Calculated properties

MnRuFeAl (F-43m); optPBE-vdW (remark: not the ground state); theoretical band gap 0.00 eV
monoclinic C10H2Cl2O2S2 (P2_1/c, no. 14); vdW-DF-cx; theoretical band gap 0.80 eV
monoclinic CdSn5Te6 (C2/m, no. 12), +3% uniaxial strain along [010]; hybrid DFT (HSE06); theoretical band gap 0.00 eV
orthorhombic Sn4S3Te (Amm2, no. 38), +1.6% biaxial strain in the (100) plane; hybrid DFT (HSE06); theoretical band gap 0.17 eV
tetragonal Rh2V5Ta (P-4m2, no. 115); PBEsol+SOC; theoretical band gap 0.00 eV
orthorhombic NiPt2Zr3Si3 (Imm2, no. 44); SCAN; theoretical band gap 1.10 eV
monoclinic Rh2MnSeO8 (P2/m, no. 10); hybrid DFT (HSE06); theoretical band gap 0.00 eV
cubic NS2 (Im-3, no. 204); HSE06+D3(BJ); theoretical band gap 0.81 eV
rhombohedral CuYF6 (R-3m, no. 166); PBEsol+SOC; theoretical band gap 0.26 eV
hexagonal Ga3Pd2Gd (P6/mmm, no. 191); DFT (r2SCAN); theoretical band gap 0.00 eV
monoclinic Ag2SiS3 (Cc, no. 9); hybrid DFT (HSE06); theoretical band gap 2.53 eV
cubic Kr (Fm-3m, no. 225); rVV10; theoretical band gap 6.76 eV [measured: Kr (solid): band gap 11.6 eV (direct)]